DFT results

Q: What does Tersoff (force field) give for ordered Ge0.9375Si0.0625 (space group Pm, No. 6) (-1.5% uniaxial strain parallel to [010])?
A: The atomic volume is 22 Å^3/atom.

Q: What does DFT-PBEsol give for Co5Ag6Au (space group P3m1, No. 156) (remark: doubtful)?
A: The magnetic moment per atom is 0.5 μ_B/atom.

Q: What does PW91 give for LiCuCl2 (space group R-3m, No. 166) (P = 9 GPa)?
A: The m_e* is 0.40 m₀.

Q: What does PBE+U give for RbHg3CoF9 (space group P-6c2, No. 188)?
A: The unit cell dimension a is 7.010 Å and the c lattice constant is 13.11 Å.